Calculated properties

| formula | case | theory | remark | result |
|---|---|---|---|---|
| exchange reaction ReCl5(g) + AlI3(g) → ReCl4I(g) + AlClI2(g) | - | r2SCAN-D4//ωB97X-D3(BJ) | not checked against measurements; strong spin-orbit coupling is left out | reaction enthalpy at 298 K -24.2 kJ/mol |
| gas-phase protolysis Ru(acac)2(CO)2 + CH3CH(CH3)OH → Ru(CH3CH(CH3)O)(acac)(CO)2 + Hacac | Hacac: acetylacetone (enol), acac: acetylacetonate | PBE0-D3(BJ)//ωB97X-D3(BJ) | the same calculation in ωB97M-V missed its lab check on transition metals' reaction enthalpies | reaction enthalpy at 298 K 124.8 kJ/mol |
| the gas-phase oxidative addition Pt(CH3)2(CO) + CH3OH → PtH(CH3O)(CH3)2(CO) | - | ωB97M-V//ωB97X-D3(BJ) | this method missed its lab check on transition metals' reaction enthalpies; a species has a lower, rearranged form; the path may end in a higher isomer of the product | reaction enthalpy at 298 K 45.4 kJ/mol; Gibbs energy of reaction at 100 °C and 1 bar 110.4 kJ/mol; Gibbs energy of reaction at 200 °C and 1 bar 127.7 kJ/mol; Gibbs energy of reaction at 300 °C and 1 bar 144.7 kJ/mol; Gibbs energy of reaction at 400 °C and 1 bar 161.6 kJ/mol |
| the gas-phase protolysis Si(OCH3)4 + HCOOH → Si(OCH3)3(OCHO) + CH3OH | - | r2SCAN-D4//ωB97X-D3(BJ) | - | reaction enthalpy at 298 K 15.7 kJ/mol |
| gas-phase reaction GeCl4 + CH3SH → GeCl3SCH3 + HCl | - | r2SCAN-D4//ωB97X-D3(BJ) | - | reaction enthalpy at 298 K 5.8 kJ/mol |
| gas-phase reaction Mo(CH3O)2F4 + CH3OH → Mo(CH3O)3F3 + HF | - | PBE0-D3(BJ)//ωB97X-D3(BJ) (ωB97X-V for some structures) | the same calculation in ωB97M-V missed its lab check on transition metals' reaction enthalpies | reaction enthalpy at 298 K 1.5 kJ/mol |
| gas-phase abstraction Ru(dmbd)(CO)3 + Br → Ru(CH3C(CH2)C(CH2)CH2)(CO)3 + HBr | dmbd: 2,3-dimethylbutadiene | r2SCAN-D4//ωB97X-D3(BJ) | the same calculation in ωB97M-V missed its lab check on transition metals' reaction enthalpies | reaction enthalpy at 298 K 2.5 kJ/mol |
| homogeneous gas reaction in which CoH(PF3)3 oxidatively adds SiH4 to afford CoH2(SiH3)(PF3)3 | - | r2SCAN-D4//ωB97X-D3(BJ) | the same calculation in ωB97M-V missed its lab check on transition metals' reaction enthalpies | reaction enthalpy at 298 K -134.5 kJ/mol |